First-principles data

We ran r2SCAN on SrCaPt10 (Pmmm) and found that its closest Pt–Pt contact distance is 2.66 angstrom, its closest Ca–Pt contact distance is 3.08 angstrom and its closest Sr–Pt contact distance is 3.14 angstrom.
We ran r2SCAN on Ti2Nb4Si3C3 (C2/c) and found that its average volume per atom is 13.5 Å³/atom.
We ran r2SCAN on TiRh4Al5 (P4/mmm) and found that its net magnetization is 0.00 Bohr magnetons per atom.
We ran HSE06 on Ag3Cl8 (C2/m) and found that its largest sphere-integrated Ag moment magnitude is 0.38 μB and its largest sphere-integrated Cl moment magnitude is 0.23 μB.
We ran r2SCAN on Pd6Ga2P (P-62m) and found that its CIE 1976 lightness is 81, its a* (CIELAB colour) is -6, its CIE b* is 6 and its metric chroma C*ab is 8.
When C4H8Cl2CuN2O4 (C2/c) is calculated with r2SCAN+rVV10, the linear pressure coefficient of Eg is -32.7 meV/GPa, the computed hydrostatic deformation potential of the gap (dE_g/dlnV) is 0.76 eV, the computed change in the smallest direct energy gap per unit volumetric strain is 0.75 eV, the d(log moment)/d(log volume) is 0.00 and the inverse volume compressibility is 23.3 GPa.
When C12H8CuI2N2O4 (P21/c) is calculated with r2SCAN+rVV10, the shear modulus is 8.0 GPa, the Young's modulus (Y) is 21.2 GPa, the negative ratio of transverse to axial strain is 0.32, the ρ is 2.46 g/cm^3, the inverse volume compressibility is 15.1 GPa and the universal elastic anisotropy (AU) is 20.
When BiCrS2 (P2/c) is calculated with r2SCAN, the enthalpy of formation is -0.76 eV/atom.
We ran r2SCAN on Y2RhAuIn4 (Amm2) and found that its CIE 1976 lightness is 77, its a* (CIELAB colour) is 3, its CIE b* is 1 and its metric chroma C*ab is 3.
We ran r2SCAN on MgHf (Pmmn) and found that its 5d-projected local density of states at the Fermi level per eV per hafnium atom is 0.77.
When tetragonal TlSe is calculated with r2SCAN+rVV10 shifted to the HSE06 gap, the computed offset of the absorption onset above the band gap is 0.86 eV, the direct absorption onset at α = 10 μm⁻¹ is 1.89 eV, the direct absorption coefficient at 589 nm is 12 per μm and the ideal PCE at 0.5 μm absorber thickness (direct transitions only) is 6.5 %.
When C12H16BrNO3 (P-1) is calculated with r2SCAN+rVV10 shifted to the HSE06 gap, the long-wavelength refractive index is 1.68, the ion-clamped dielectric constant is 2.82, the index of refraction n for 589 nm light is 1.70, the birefringence in the long-wavelength limit is 0.221, the birefringence at 589 nm is 0.245 and the Abbe value is 40.
We ran r2SCAN+rVV10 on Rb3La3ZrSe8 (R-3m) and found that its mean atoms-in-molecules (AIM) basin volume for Rb is 29.0 Å3, its mean atoms-in-molecules (AIM) basin volume for La is 22.4 Å3, its mean atoms-in-molecules (AIM) basin volume for Zr is 14.0 Å3 and its mean atoms-in-molecules (AIM) basin volume for Se is 40.1 Å3.
We ran r2SCAN+rVV10 on MgCdIn4Se8 (R3m) and found that its average volume per atom is 25.9 Å³/atom.
We ran r2SCAN on Zr2TiIn3 (Cmmm) and found that its 4d-projected local density of states at the Fermi level per eV per zirconium atom is 0.84, its 3d-projected local density of states at the Fermi level per eV per titanium atom is 0.83, its 5s-projected local density of states at the Fermi level per eV per indium atom is 0.024 and its 5p-projected local density of states at the Fermi level per eV per indium atom is 0.17.
When Sc2CoSn6 (Cmmm) is calculated with r2SCAN, the C44 is 38.3 GPa, the C55 is 60.1 GPa and the C66 is 42.3 GPa.
We ran r2SCAN+rVV10 on LiSn(NH2)3 (P21/c) and found that its average electron effective mass is 0.87 m_0.
We ran r2SCAN+rVV10 on C10H9N (P21/c) and found that its enthalpy of formation is -0.02 eV/atom.
We ran r2SCAN on LiInMo2O8 (P2_1/c) and found that its lithium electric field gradient (Vzz) is 0.085 ×10²¹ V/m², its ηQ(Li) is 0.52, its Li quadrupolar coupling magnitude is 0.082 MHz, its highest-frequency Li NQR line is 0.043 MHz, its indium electric field gradient (Vzz) is 2.73 ×10²¹ V/m² and its ηQ(In) is 0.95.
We ran r2SCAN+rVV10 on TiF4 (P2_1/c) and found that its C44 is 33.2 GPa, its C55 is 18.8 GPa, its C66 is 19.9 GPa, its C15 is -7.9 GPa, its C25 is 0.7 GPa and its C35 is -8.5 GPa.
We ran r2SCAN on YCu2Zn (Pnma) and found that its volume-normalised absorption cross-section of a small spherical particle in water over 400–700 nm is 18 μm²/μm³ and its volume-normalised absorption cross-section of a small spherical particle in water over 700–1350 nm is 5.2 μm²/μm³.
When IrTeI (P2_1/m) is calculated with r2SCAN+rVV10, the average electron effective mass is 0.42 m_0.
We ran r2SCAN on Cu2NiPS4 (I-4) and found that its enthalpy of formation is -0.32 eV/atom.
We ran r2SCAN+rVV10 shifted to the HSE06 gap on Sr2BiH (P4/nmm) and found that its refractive index perpendicular to the c axis at 589 nm is 3.53 and its refractive index along the c axis at 589 nm is 3.51.
We ran r2SCAN on LiAuF4 (C2/c) and found that its linear pressure coefficient of Eg is -56.6 meV/GPa, its computed hydrostatic deformation potential of the gap (dE_g/dlnV) is 1.49 eV, its computed change in the smallest direct energy gap per unit volumetric strain is 1.69 eV and its inverse volume compressibility is 26.4 GPa.
We ran r2SCAN on Fr2RbHgF6 (Fm-3m) and found that its saturation magnetization is 0.052 T.
We ran r2SCAN on Y2In (P6_3/mmc) and found that its C11 is 97.1 GPa, its C12 is 58.6 GPa, its C13 is 24.7 GPa, its C33 is 105 GPa and its C44 is 37.4 GPa.
We ran r2SCAN on Sc4GaSbN (Cmcm) and found that its gallium electric field gradient (Vzz) is -1.84 ×10²¹ V/m², its ηQ(Ga) is 0.13, its Ga quadrupolar coupling magnitude is 7.59 MHz, its highest-frequency Ga NQR line is 3.81 MHz, its antimony electric field gradient (Vzz) is -5.19 ×10²¹ V/m² and its ηQ(Sb) is 0.23.
When CaRhGe3 (Cmmm) is calculated with r2SCAN, the imaginary part of the dielectric constant due to interband transitions at 3 eV is 11 and the imaginary part of the dielectric constant due to interband transitions at 5 eV is 7.8.
When Rb2TeS3 (P2_1/c) is calculated with r2SCAN+rVV10, the per-atom electron population of the occupied Rb(4p) states is 6.0, the occupied Rb 4p band center relative to the valence band maximum is -9.71 eV, the per-atom electron population of the occupied Te(5s) states is 1.8, the occupied Te 5s band center relative to the valence band maximum is -11.37 eV, the per-atom electron population of the occupied Te(5p) states is 3.2 and the per-atom electron population of the occupied S(3p) states is 4.9.
We ran r2SCAN on K3Pu(PO4)2 (P2_1/m) and found that its modulus of the Pu atomic spin moment with SO coupling is 4.30 μB and its spin contribution to the total magnetic moment with SOC is 4.86 μB per formula unit.
When AgAuSn2Se4 (Fmm2) is calculated with r2SCAN+rVV10, the per-atom electron population of the occupied Sn(5p) states is 2.0, the per-atom electron population of the occupied Se(4p) states is 4.5 and the selenium 4p band centre (filled states only, Fermi level at zero) is -3.52 eV.